Simulation summary

With DFT-PBEsol, we obtain for Ba2SrO3 (Immm) a static dielectric constant ε0 of 53.6.
Calculations on AgInGeTe2S2 (C2, monoclinic) with DFT-r2SCAN yield a static dielectric constant ε0 of 10.6.
Calculations on InSbO3 (R3m, rhombohedral) (under 1.5 GPa) with DFT (LDA) yield a static dielectric constant ε0 of 10.5.
Calculations on Cs2Rb2OAt2 (I4/mmm, tetragonal) with SG4 (remark: doubtful) yield a static dielectric constant ε0 of 7.9.
With DFT-PBEsol, we obtain for InMgF3 (Pm-3m, cubic) (remark: doubtful: two programs disagree under PBEsol) a static dielectric constant ε0 of 52.7.
With DFT-PBEsol, we obtain for NaLi2AlF6 (R-3) a static dielectric constant ε0 of 7.7.
Calculations on K3Na3O2S (Cm, monoclinic) with DFT-PBEsol (remark: doubtful) yield a static dielectric constant ε0 of 8.1.
With DFT-r2SCAN, we obtain for NaSc2NbO6 (R3, rhombohedral) a static dielectric constant ε0 of 17.6.
With DFT-r2SCAN, we obtain for SrNbNO2 (P4mm, tetragonal) a static dielectric constant ε0 of 23.5.
Calculations on Li2SiO3 (Cc) with DFT-PBEsol yield a static dielectric constant ε0 of 6.1. Experimentally, Li2SiO3 (Cmc21) has a static permittivity of 6.7 (1 kHz to 10 MHz).
With DFT-PBEsol, we obtain for Mg2SnGeAsP3 (P1) (remark: doubtful) a static dielectric constant ε0 of 12.7.
Calculations on Ca2La2O2S3 (C2/m, monoclinic) with DFT-PBEsol (remark: doubtful: it relaxed to a cell whose proportions differ from the given one's by over 8%) yield a static dielectric constant ε0 of 13.3.